Computed values

[r2SCAN] extra carbon atom in an interstitial position near the SiO2/SiC(1-100) boundary (4H polytype), 1.2 Å from interface 2 on the a-SiO2 side, q = +2: 1 C + 3 Si neighbours, q = -2: 4 Si neighbours (remark: one site in one model; shallow levels aren't counted; includes a wider rearrangement of the stack; the defect moves or rebonds away from this site): favored charge state with the Fermi energy at the 4H-SiC VBM = 1 e, stable charge q for a Fermi energy at the 4H-SiC conduction-band edge = -1 e